First-principles data

amorphous HfO$_{2}$ surface bearing 6.7 OH groups per nm², reaction Hf(NMe2)4 → HfC8H24N4(H)* (in which the surface's O-H bond parts, with what it took from the surface in brackets; Hf(NMe2)4 = tetrakis(dimethylamido)hafnium) at a full inhibitor layer of 1,2-ethanedithiol (bound by ethanedithiol + OH* → C2H5S2* + H2O; 3.3 per nm²), 1.19 nm² cell, gas at 10 Pa by transition-state theory on ωB97M-V//r²SCAN+rVV10 (remark: not checked against measurements; one patch of a glass that a learned potential made; other bonds change too; the product can fall back, so it assumes a further step that takes 1 s; with estimated vibrations) -> log10 of the net turnover frequency in s⁻¹ at 150 °C, neglecting competing reactions -7.3, log10 of the net turnover frequency in s⁻¹ at 250 °C, neglecting competing reactions -9.9, log10 of the net turnover frequency in s⁻¹ at 350 °C, neglecting competing reactions -11.6
bare TiN(100), reaction Mo(CO)6 → Mo(CO)5* + CO* at a full inhibitor layer of butanethiol (bound by BuSH → C4H9S* + ½ H2; 5.6 per nm²), less one molecule per cell,, 1.78 nm² cell, gas at 10 Pa by transition-state theory on optB88-vdW//r²SCAN+rVV10 (remark: not checked against measurements; a structure isn't fully relaxed; from a constrained structure, not a true saddle; other bonds change too; the product can fall back, so it assumes a further step that takes 1 s; the reference layer relaxed to a lower form; with estimated vibrations) -> log10 of the net turnover frequency in s⁻¹ at 150 °C, neglecting competing reactions -28.0, log10 of the net turnover frequency in s⁻¹ at 250 °C, neglecting competing reactions -25.2, log10 of the net turnover frequency in s⁻¹ at 350 °C, neglecting competing reactions -23.7